Calculated properties

* α-cristobalite SiO2 (101) with silanol number αOH = 4.9 nm⁻² (single silanols), C atom (in C10H10O3Sc; bonded to H and 2 C; C-C 1.35 to 1.47 Å) of the adsorbed product of the step O-Sc(C5H5)2* + O3 → O-Sc(C5H5)(C5H5O3)* (earlier: ScCp3 binds at O-H and loses Cp as CpH), adsorption density 0.61 nm⁻²: PBEsol ΔSCF on r²SCAN+rVV10 geometries (remark: its lab check passed, but had no case like this; the product may have lower forms) C 1s core ionization energy (relative to the vacuum level of the surface with no adsorbate, calibrated using one experimental peak) 289.91 eV